Calculated properties

1. As2Gd3Te in #12: r2SCAN meta-GGA maximum local moment m_max 7.07 μ_B, saturation magnetic polarisation J_s 0.00 T, absolute value of the spin polarization at E_F 0.00 %, lowest energy among non-FM spin configurations, referenced to FM -12 meV per magnetic atom
2. Dy2Fe14Al3 in R3m: r2SCAN meta-GGA (remark: 4f moments left out) maximum local moment m_max 2.94 μ_B, saturation magnetic polarisation J_s 1.49 T, absolute value of the spin polarization at E_F 42 %, lowest energy among non-FM spin configurations, referenced to FM 74 meV per magnetic atom